formula	symmetry	case	theory	remark	result
amorphous CaMgSi2O6	-	one He atom	r²SCAN+rVV10	not checked against measurements; a learned potential made the glass; in some cells what the saddle joins is unconfirmed, or the barrier is only a lower bound for its path	barrier to permeation (highest point of the easiest path through the glass, relative to the free gas, median over 5 cells) 0.87 eV; barrier to permeation with zero-point energy (highest point of the easiest path through the glass, relative to the free gas, median over 5 cells) 0.93 eV; barrier to diffusion (highest point of the easiest path through the glass, relative to the lowest site, median over 5 cells) 0.81 eV; barrier to diffusion with zero-point energy (highest point of the easiest path through the glass, relative to the lowest site, median over 5 cells) 0.85 eV
c-BN	-	(Hᵢ–Mg_B) defect complex, charge +1, spin 1/2, about Cs symmetry, nucleus: B with 4 N at 1.52 to 1.57 Å, 1.52 Å from the atom with the most spin	HSE	probably depends on the cell's size; in a test radical the isotropic part was over 25% off the all-electron value	isotropic ¹¹B hyperfine coupling a -15.2 MHz; axial ¹¹B hyperfine coupling b (A∥ = a + 2b) -1.13 MHz
a-InGaO (In:Ga = 1:5)	-	Ga atom (with a share of the trapped electrons; neighbours O at 1.86, 1.90 and 1.98 Å; nearest metal Ga at 2.48 Å; 3.52 Å from the defect) at interstitial H (charge -1; as a hydroxyl; nearest metals Ga at 2.4 Å, Ga at 2.5 Å, In at 2.6 Å, Ga at 3.0 Å and Ga at 3.1 Å)	HSE06 on r²SCAN geometries	such values missed their lab check; a learned potential made the glass; metals trap two of the electrons, and in HSE06 such forms are almost never as stable as charge +1	quadrupole coupling C_Q of ⁷¹Ga 25.9 MHz; field-gradient asymmetry η 0.77
gaseous CuCl(PF3)	-	name: chloro(trifluorophosphine)copper	CCSD(T)//ωB97X-D3(BJ)	not checked against measurements	vertical ionization energy 10.19 eV; adiabatic ionization energy 10.24 eV; vertical electron affinity 0.20 eV; adiabatic electron affinity 0.83 eV; anion vertical detachment energy 3.72 eV
diffusion of the pair of substitutional Sb and a vacancy on Si sites along the Σ5 (310)[001] symmetric tilt grain boundary in fluorite NiSi2	-	-	r²SCAN	not checked against measurements	segregation energy from the same defect in bulk NiSi2 (negative if bound) -0.71 eV
2H-AlN	-	(Zn_Al–Ti_Al) defect complex, charge -1, spin 1/2, about Cs symmetry, nucleus: Zn with 4 N at 2.00 to 2.05 Å, part of the defect, 2.95 Å from the atom with the most spin	DD-PBE0 on HSE06 geometries	-	quadrupole coupling eQVzz/h of ⁶⁷Zn 9.34 MHz; net spin on the atom (in its Voronoi cell) 0.003 electrons
a-InZnO (In:Zn = 1:3)	-	O atom (bonded to 2 In and 2 Zn; 3.35 Å from the defect) at an O vacancy holding one H (charge -1; as H on metal; the missing O was bonded to 2 In and 2 Zn; nearest metals Zn at 2.1 Å, In at 2.2 Å, In at 2.3 Å, Zn at 2.8 Å and Zn at 3.0 Å)	HSE06 on r²SCAN geometries	such values missed their lab check; a learned potential made the glass; it may ionize in a larger cell; metals trap two of the electrons, and in HSE06 such forms are almost never as stable as charge +1	quadrupole coupling C_Q of ¹⁷O 3.76 MHz
tantalum nitride Ta₂N	P3̄1m	beryllium diffusion via vacancies, Ta sublattice, paired with V_Ta, rich limits at the elemental references or the onset of spontaneous vacancy formation, other compounds not considered	RPBE on r²SCAN geometries	the same calculation in r2SCAN missed its lab check; diffusion in real samples may be far faster	activation energy of diffusion with equilibrium vacancies (Ta-rich) 4.87 eV; activation energy of diffusion with equilibrium vacancies (N-rich) 3.69 eV
rutile GeO2	P42/mnm	Fe on Ge's site, charge 0, spin 1, about D2h symmetry, nucleus: O with 1 Fe at 1.87 Å and 2 Ge at 1.87 to 1.91 Å, 1.87 Å from the atom with the most spin, mean of 4 alike	PBEsol on HSE06 geometries	-	isotropic ¹⁷O hyperfine coupling a -1.61 MHz; axial ¹⁷O hyperfine coupling b (A∥ = a + 2b) -7.27 MHz; quadrupole coupling eQVzz/h of ¹⁷O 6.73 MHz; net spin on the atom (in its Voronoi cell) 0.060 electrons
a-GaZnO (Ga:Zn = 2:1)	-	Ga atom (bonded to 4 O; 3.41 Å from the defect) at interstitial H (charge -1; as H on metal; nearest metals Ga at 1.5 Å, Ga at 3.3 Å, Zn at 3.3 Å, Ga at 3.3 Å and Ga at 3.4 Å)	r²SCAN	such values missed their lab check; a learned potential made the glass; usually not the lowest form at this charge; includes a lasting rearrangement of the glass; the sign means little, as η is near 1	quadrupole coupling C_Q of ⁷¹Ga -21.4 MHz; field-gradient asymmetry η 0.90
Nb_4 cluster on the clean TaC(100) surface	-	without surface reaction	GGA-PBEsol	the same calculation in r2SCAN+rVV10 missed its lab check	energy of the heaped or upright form less the flat-lying form 3.45 eV
GeSe (amorphous)	-	reaction Ge-Ge + H2 → Ge-H + H-Ge of one molecule with one Ge-Ge bond, at one representative 2.72 Å bond, attacked Ge coordinated to 2 Se and 1 Ge, leaving Ge coordinated to 2 Se and 2 Ge at 114°, 115° and 127° to that bond	PBE0-D3(BJ) on r²SCAN+rVV10 geometries	a learned potential made the glass	calculated gap of the cell at Γ (before the molecule comes) 1.99 eV; calculated gap of the cell at Γ (with the molecule beside it, before it reacts) 2.02 eV; calculated gap of the cell at Γ (at the transition state) 2.16 eV; calculated gap of the cell at Γ (in the product) 2.10 eV
a-InGaO (In:Ga = 3:1)	-	In atom (bonded to 5 O; 3.30 Å from the defect) at an O vacancy (charge 0; the missing O was bonded to 4 In; nearest metals In at 1.8 Å, In at 2.0 Å, In at 2.4 Å, In at 2.6 Å and In at 3.3 Å)	HSE06 on r²SCAN geometries	such values missed their lab check, which had only other elements; a learned potential made the glass; it may ionize in a larger cell	quadrupole coupling C_Q of ¹¹⁵In -302 MHz
amorphous In-Ga-Zn oxide (In:Ga:Zn = 1:1:4)	-	In atom (with a share of the trapped electrons; neighbours O at 2.07, 2.11 and 2.19 Å; nearest metal In at 2.75 Å; 4.09 Å from the defect) at interstitial H (charge -1; as a hydroxyl; nearest metals Zn at 2.5 Å, In at 2.6 Å, Zn at 2.9 Å, In at 2.9 Å and Zn at 3.4 Å)	LAK on r²SCAN geometries	such values missed their lab check, which had only other elements; a learned potential made the glass; metals trap two of the electrons, and in HSE06 such forms are almost never as stable as charge +1; includes a lasting rearrangement of the glass	quadrupole coupling C_Q of ¹¹⁵In 244 MHz; field-gradient asymmetry η 0.86
octafluorocyclobutane adsorbed on bare Cu(100)	-	not dissociated, surface concentration 0.99E14 cm-2	r²SCAN+rVV10	-	deformation energy of the surface 0.00 eV; deformation energy of the adsorbate 0.01 eV; interaction energy of the deformed adsorbate and surface -0.41 eV; nonlocal dispersion term of the adsorption energy -0.31 eV
reaction Ru(dmbd)(CO)3* → Ru(CH3C(CH2)C(CH2)CH2)(CO)3* + H* on Ru(10-15) precovered with 11.8 H per nm²	-	1.69 nm² cell, dmbd: 2,3-dimethylbutadiene	rev-vdW-DF2	-	C-H distance in the transition state (breaking bond) 1.56 Å; magnitude of the transition state's imaginary frequency (rigid slab) 963 cm-1; net Bader charge on the adsorbate in the transition state -1.27 e; zero-point correction to the forward barrier -0.17 eV
Y adatom on free-standing 1H-MoSe₂ monolayer with a MoSe_3 vacancy cut from the upper face, one Mo removed with three of its Se neighbours	-	adsorbed state for incidence from below	r²SCAN+rVV10	-	Bader charge of Y 1.73 e; Hirshfeld moment of Y 0.04 μB; net spin moment 1 μB; shortest Y-Se distance 2.69 Å; shortest Y-Mo distance 3.01 Å
H₃O⁺-mediated In–O bond hydrolysis in In(OH)F(H₂O)–OIn(OH)₂(H₂O) (In₂O₃ cluster model) in aqueous solution	-	reactants plus 3 explicit H2O, etchant conc. 1 M, hydrolysis route	r²SCAN-D4/SMD//B3LYP-D4	this method missed its lab check; includes the metal's uptake of water; the metal may hold too few waters; forms with a further bridge, which can be much lower, were left out	Gibbs energy of the reactant complex relative to the separated reactants (25 °C) -101.2 kJ/mol; Gibbs energy of the transition state relative to the separated reactants (In-O breaks, 25 °C) -61.9 kJ/mol; Gibbs energy of the product complex relative to the separated reactants (25 °C) -78.7 kJ/mol
gas-phase reaction [ZnMeF]2 → 2 ZnMeF	-	-	a collision-limit estimate on ωB97M(2)//PBE0-D3(BJ)	not checked against measurements	log10 of an upper bound on the high-pressure rate constant in s⁻¹ (200 °C) 4.4; log10 of an upper bound on the high-pressure rate constant in s⁻¹ (300 °C) 6.6; log10 of an upper bound on the high-pressure rate constant in s⁻¹ (400 °C) 8.1
CoCl_ad on the CoSi(100) facet terminated by both Co and Si and already bearing I adatoms at an areal density of 5.1 nm⁻²	-	periodic surface cell of 1.17 square nanometres	optB88-vdW//rev-vdW-DF2	the same calculation in rev-vdW-DF2 missed its lab check on clean surfaces; the search may have missed a lower arrangement of the layer	formation energy (against Co(s), HCl(g) and H2(g)) -0.38 eV; change in adsorption energy from the clean surface (positive if weaker) 0.54 eV
amorphous indium gallium zinc oxide with an atomic ratio of In:Ga:Zn = 5:1:6	-	O atom (bonded to 1 In and 2 Zn; 2.83 Å from the defect) at an O vacancy holding one H (charge -1; as H on metal; the missing O was bonded to 3 In and 1 Ga; nearest metals In at 2.2 Å, In at 2.6 Å, Ga at 2.7 Å, In at 2.8 Å and In at 3.3 Å)	HSE06 on r²SCAN geometries	such values missed their lab check; a learned potential made the glass; it may ionize in a larger cell; metals trap two of the electrons, and in HSE06 such forms are almost never as stable as charge +1	quadrupole coupling C_Q of ¹⁷O 4.35 MHz
gaseous ZnMe(CF3)	-	name: methyl(trifluoromethyl)zinc	G0W0@ωB97X-D3(BJ)//ωB97X-D3(BJ)	not checked against measurements	binding energy of occupied level 14 (counted from the highest, with levels of like energy grouped) 39.8 eV
the second transition state in the aqueous cleavage of the Ge-Ge bond of Ge(GeH3)(OH)2-GeH3 (a cluster model of germanium) by F⁻	-	4 further explicit waters, etchant at 1 mol/L, associative path; at this point: Ge-Ge breaks	B3LYP-D4/C-PCM	-	Ge-Ge distance (bond to the leaving group) 3.556 Å; magnitude of the imaginary frequency 54 cm-1
ordered Hf₀.₅Zr₀.₅O₂	Pc	(Y_Zr–La_Zr) defect complex, polar orthorhombic phase, Hf and Zr in alternate (001) planes, charge -1, spin 1/2, about C1 symmetry, nucleus: Hf with 7 O at 2.03 to 2.29 Å, 4.04 Å from the atom with the most spin	HSE	this charge is never the stable one; the isotropic part lacks core polarization	isotropic ¹⁷⁷Hf hyperfine coupling a 18.4 MHz; axial ¹⁷⁷Hf hyperfine coupling b (A∥ = a + 2b) 4.72 MHz